[r²SCAN+rVV10] La₆Bi₃AsTe₂ [C2/m, monoclinic]: mean Bader charge (La) = 1.56 e, mean Bader charge (Bi) = -1.59 e, mean Bader charge (As) = -1.80 e, mean Bader charge (Te) = -1.39 e
[r²SCAN+U] Na₆CrCl₈ [I4/mmm, tetragonal]: net magnetic moment = 0.27 μB/atom
[r2SCAN] CeNiIn4 [Cmcm]: electrons per atom (filled shells, Ce 5d) = 2.3, band centre from the Fermi level (filled shells, Ce 5d) = -2.29 eV, electrons per atom (filled shells, Ce 4f) = 1.2, band centre from the Fermi level (filled shells, Ce 4f) = -0.47 eV, electrons per atom (filled shells, Ni 3d) = 8.9, band centre from the Fermi level (filled shells, Ni 3d) = -1.84 eV
[r²SCAN+rVV10] Tl2AgCuSe4 [I-4]: formation energy = -0.25 eV/atom
[r²SCAN+rVV10] C₈H₁₄CaN₄O₈S₂ [P1̄, triclinic]: electrons per atom (filled shells, H 1s) = 0.4, band centre from the valence band top (filled shells, H 1s) = -7.46 eV, electrons per atom (filled shells, S 3p) = 4.4, band centre from the valence band top (filled shells, S 3p) = -1.63 eV
[r2SCAN] CuZn₃Al₁₂ [P4/mmm, tetragonal]: volume = 15.4 Å³/atom
[r2SCAN] MnNi₆As [P4/mmm, tetragonal]: magnetisation = 0.91 T, spin polarisation at Fermi level = -28 %
[HSE06] Sc₆Si₂Se₃S [C2/m, monoclinic]: calculated band gap = 0.00 eV
[r²SCAN+rVV10] La₂Hf₂O₅Te₂ [I4/mmm, tetragonal]: nearest neighbours (Hf–O) = 1.93 Å, nearest neighbours (La–O) = 2.59 Å, nearest neighbours (La–Te) = 3.19 Å
[r2SCAN] La₃In₂Al₂ [C2/m, monoclinic]: electrons per atom (filled shells, In 5p) = 2.1, band centre from the Fermi level (filled shells, In 5p) = -1.44 eV, electrons per atom (filled shells, Al 3p) = 2.2, band centre from the Fermi level (filled shells, Al 3p) = -2.01 eV
[r2SCAN] Fe6NiPt [Cmmm]: calculated band gap = 0.00 eV
[r2SCAN] HfZrMnSi₂ [C2/m, monoclinic]: bulk modulus = 137 GPa
[r2SCAN] La₂PdCuAs₂O₂ [P4̄m2, tetragonal]: elastic constant (C11) = 171 GPa, elastic constant (C12) = 55.5 GPa, elastic constant (C13) = 66.2 GPa, elastic constant (C33) = 98.6 GPa, elastic constant (C44) = 34.8 GPa, elastic constant (C66) = 46.7 GPa
[r2SCAN] Mg₃ZnSn₃ [Cmmm, orthorhombic]: resistivity times mean free path along worst axis = 12.7 ×10⁻¹⁶ Ω m²
[r²SCAN+rVV10] Ag3(PF6)F2 [C222]: mean Bader charge (Ag) = 0.75 e, mean Bader charge (P) = 3.99 e, mean Bader charge (F) = -0.78 e
[r²SCAN+rVV10] Hf₂Sb₃Te [Cm, monoclinic]: formation energy = -0.60 eV/atom